Computed values

TiPo in P63/mmc, hexagonal
functional: r2SCAN
intensity reflection coefficient at 450 nm: 32 %
intensity reflection coefficient at 550 nm: 32 %
intensity reflection coefficient at 633 nm: 32 %
intensity reflection coefficient at 650 nm: 32 %

NbV3C2As2 in P3m1, trigonal
functional: r2SCAN
intensity reflection coefficient at 450 nm: 43 %
intensity reflection coefficient at 550 nm: 53 %
intensity reflection coefficient at 633 nm: 56 %
intensity reflection coefficient at 650 nm: 56 %

V4InC3 in P63/mmc, hexagonal
functional: r2SCAN
intensity reflection coefficient at 450 nm: 52 %
intensity reflection coefficient at 550 nm: 50 %
intensity reflection coefficient at 633 nm: 58 %
intensity reflection coefficient at 650 nm: 59 %

ScZrNi2Sb2 in I-42d, tetragonal
functional: r2SCAN
intensity reflection coefficient at 450 nm: 46 %
intensity reflection coefficient at 550 nm: 45 %
intensity reflection coefficient at 633 nm: 42 %
intensity reflection coefficient at 650 nm: 41 %

Hf5Ru6In in Immm, orthorhombic
functional: r2SCAN
intensity reflection coefficient at 450 nm: 46 %
intensity reflection coefficient at 550 nm: 48 %
intensity reflection coefficient at 633 nm: 49 %
intensity reflection coefficient at 650 nm: 49 %

Ni2Sb3Te in Pm, monoclinic
functional: r2SCAN
intensity reflection coefficient at 450 nm: 60 %
intensity reflection coefficient at 550 nm: 59 %
intensity reflection coefficient at 633 nm: 60 %
intensity reflection coefficient at 650 nm: 60 %

BaFeAl3 in Pm-3m, cubic
functional: r2SCAN
intensity reflection coefficient at 450 nm: 45 %
intensity reflection coefficient at 550 nm: 53 %
intensity reflection coefficient at 633 nm: 46 %
intensity reflection coefficient at 650 nm: 45 %

Ba4MgSn3O12 in Im-3m, cubic
functional: r2SCAN
intensity reflection coefficient at 450 nm: 8 %
intensity reflection coefficient at 550 nm: 5 %
intensity reflection coefficient at 633 nm: 4 %
intensity reflection coefficient at 650 nm: 3 %

Ta4Mn5Al in P4/mmm, tetragonal
functional: r2SCAN
intensity reflection coefficient at 450 nm: 54 %
intensity reflection coefficient at 550 nm: 56 %
intensity reflection coefficient at 633 nm: 56 %
intensity reflection coefficient at 650 nm: 57 %

Ca2NiAl4Sn2 in I4/mmm, tetragonal
functional: r2SCAN
intensity reflection coefficient at 450 nm: 54 %
intensity reflection coefficient at 550 nm: 56 %
intensity reflection coefficient at 633 nm: 50 %
intensity reflection coefficient at 650 nm: 50 %

Y3Zr3Rh9Si2 in P-62m, hexagonal
functional: r2SCAN
intensity reflection coefficient at 450 nm: 45 %
intensity reflection coefficient at 550 nm: 49 %
intensity reflection coefficient at 633 nm: 55 %
intensity reflection coefficient at 650 nm: 56 %

CaMgPd2Ga2 in P-3m1, trigonal
functional: r2SCAN
intensity reflection coefficient at 450 nm: 42 %
intensity reflection coefficient at 550 nm: 77 %
intensity reflection coefficient at 633 nm: 79 %
intensity reflection coefficient at 650 nm: 79 %

LaMg9Ag3 in C2/m, monoclinic
functional: r2SCAN
intensity reflection coefficient at 450 nm: 65 %
intensity reflection coefficient at 550 nm: 72 %
intensity reflection coefficient at 633 nm: 73 %
intensity reflection coefficient at 650 nm: 72 %

Zn5Al in Cmmm, orthorhombic
functional: r2SCAN
intensity reflection coefficient at 450 nm: 74 %
intensity reflection coefficient at 550 nm: 83 %
intensity reflection coefficient at 633 nm: 95 %
intensity reflection coefficient at 650 nm: 96 %

La5Ga2Sn5 in C2/m, monoclinic
functional: r2SCAN
intensity reflection coefficient at 450 nm: 48 %
intensity reflection coefficient at 550 nm: 50 %
intensity reflection coefficient at 633 nm: 52 %
intensity reflection coefficient at 650 nm: 52 %

Y4RuIr3 in P4/mmm, tetragonal
functional: r2SCAN
intensity reflection coefficient at 450 nm: 34 %
intensity reflection coefficient at 550 nm: 47 %
intensity reflection coefficient at 633 nm: 59 %
intensity reflection coefficient at 650 nm: 61 %

Ti2PtCuGa2 in P-6m2, hexagonal
functional: r2SCAN
intensity reflection coefficient at 450 nm: 47 %
intensity reflection coefficient at 550 nm: 51 %
intensity reflection coefficient at 633 nm: 54 %
intensity reflection coefficient at 650 nm: 55 %

Pd12Ga3Sb in P4/mmm
functional: r2SCAN
intensity reflection coefficient at 450 nm: 64 %
intensity reflection coefficient at 550 nm: 63 %
intensity reflection coefficient at 633 nm: 63 %
intensity reflection coefficient at 650 nm: 64 %

PtCu6Au5 in Immm, orthorhombic
functional: r2SCAN
intensity reflection coefficient at 450 nm: 54 %
intensity reflection coefficient at 550 nm: 63 %
intensity reflection coefficient at 633 nm: 68 %
intensity reflection coefficient at 650 nm: 69 %

TiCuSiP in P4/nmm, tetragonal
functional: r2SCAN
intensity reflection coefficient at 450 nm: 48 %
intensity reflection coefficient at 550 nm: 49 %
intensity reflection coefficient at 633 nm: 50 %
intensity reflection coefficient at 650 nm: 51 %

Hf4Rh3Zn in I4/mmm, tetragonal
functional: r2SCAN
intensity reflection coefficient at 450 nm: 38 %
intensity reflection coefficient at 550 nm: 44 %
intensity reflection coefficient at 633 nm: 52 %
intensity reflection coefficient at 650 nm: 53 %

Zr3AuN in Cmcm, orthorhombic
functional: r2SCAN
intensity reflection coefficient at 450 nm: 46 %
intensity reflection coefficient at 550 nm: 57 %
intensity reflection coefficient at 633 nm: 55 %
intensity reflection coefficient at 650 nm: 55 %

CeBeH5 in Imm2
functional: r2SCAN
intensity reflection coefficient at 450 nm: 24 %
intensity reflection coefficient at 550 nm: 22 %
intensity reflection coefficient at 633 nm: 22 %
intensity reflection coefficient at 650 nm: 22 %

PtAuSb4 in P21/c, monoclinic
functional: r2SCAN
intensity reflection coefficient at 450 nm: 61 %
intensity reflection coefficient at 550 nm: 59 %
intensity reflection coefficient at 633 nm: 59 %
intensity reflection coefficient at 650 nm: 59 %